- LaCo2Zn5 in Immm, #71: r2SCAN + SOC magneto-crystalline anisotropy energy density K_MCA 0.26 MJ/m³, magnetic anisotropy energy (MAE) 0.11 meV per magnetic atom